alpha-alumina (R3̄c), C–vacancy defect pair (C_Al–V_Al), charge +3, spin 5/2, about C1 symmetry, nucleus: Al with 6 O at 1.91 to 1.93 Å, part of the defect, 3.69 Å from the atom with the most spin / HSE06 / ²⁷Al quadrupolar coupling constant 3.19 MHz / EFG asymmetry parameter η 0.01 / Voronoi spin population of the atom -0.001 electrons